Calculated properties

At the r2SCAN level, Sb substituting for Te in NaAlSTe (Pmm2) (1 in 8) shows a ΔE$_{sub}$ of 1.0 eV.
At the MS2 level, substitutional tin on the germanium site (next to 4 Ge) in ordered Si$_{0.5}$Ge$_{0.5}$ (R$\bar{3}$m) (1 in 16) (remark: doubtful: it includes the strain energy of another functional's geometry) shows a ΔE$_{sub}$ of 0.5 eV.
According to PBEsol, substitutional niobium on the tungsten site (site 2 of 2) in TaW$_3$Si$_8$ (P4/mmm) (1 in 6) (remark: doubtful) has a ΔE$_{sub}$ of -0.4 eV.
According to PET-OMat-S+D3(BJ) (machine-learned potential), substitutional bismuth on the platinum site in PtI$_2$ (P$\bar{1}$) (1 in 12) has a ΔE$_{sub}$ of -0.2 eV.
At the PET-OMat-S (machine-learned potential) level, substitutional hafnium on the titanium site in TiTa$_2$NbC$_4$ (R3m) (1 in 4) shows a ΔE$_{sub}$ of -0.1 eV.
At the LDA level, substitutional bromine on the tellurium site (site 4 of 4) in Mo$_4$SSe$_3$Te$_4$ (P3m1) (1 in 12) (remark: doubtful: it includes the strain energy of another functional's geometry) shows a ΔE$_{sub}$ of 0.2 eV.
At the PBE level, substitutional copper on the zinc site (4-fold site) in tetragonal Zn$_2$TiO$_4$ (1 in 8) shows a ΔE$_{sub}$ of 2.5 eV.
At the PBEsol level, substitutional antimony on the silicon site (site 1 of 3) in ordered Sn$_{0.25}$Si$_{0.75}$O$_2$ (Pmmm) (1 in 9) (remark: doubtful) shows a ΔE$_{sub}$ of 6.9 eV.
According to PET-MAD-S 1.6 (machine-learned potential), substitutional antimony on the tin site in cubic BaSnO$_3$ (1 in 8) has a ΔE$_{sub}$ of 0.4 eV.
At the PBEsol level, substitutional fluorine on the oxygen site (site 1 of 2) in BaZrO$_3$ (I4/mcm) (1 in 18) shows a ΔE$_{sub}$ of 0.6 eV.
At the LDA level, substitutional carbon on the arsenic site (next to 1 Sn and 3 Zn) in ZnSnAs$_2$ (R3m) (1 in 14) (remark: doubtful: it includes the strain energy of another functional's geometry) shows a ΔE$_{sub}$ of 2.9 eV.
According to MACE-MPA-0 (machine-learned potential), substitutional bismuth on the tungsten site in WMoS$_2$Te$_2$ (P3m1) (1 in 4) (remark: doubtful: it includes the strain energy of another functional's geometry) has a ΔE$_{sub}$ of 3.4 eV.
At the r2SCAN level, substitutional bismuth on the hafnium site in Ba$_3$ZrHf$_2$O$_9$ (P4/mmm) (1 in 4) shows a ΔE$_{sub}$ of 9.1 eV.
At the rVV10 level, substitutional arsenic on the sulfur site (site 1 of 4) in Zr$_3$PtS$_4$Te$_4$ (Pm) (1 in 8) shows a ΔE$_{sub}$ of 1.8 eV.
At the r2SCAN level, substitutional germanium on the silicon site in 3R-CaSi$_2$ (under -1.2% of biaxial strain in the (0001) plane, 1 in 32) shows a ΔE$_{sub}$ of -0.1 eV.
At the MACE-MPA-0+D3(BJ) (machine-learned potential) level, substitutional indium on the magnesium site in normal spinel MgGa$_2$O$_4$ (1 in 4) shows a ΔE$_{sub}$ of 3.5 eV.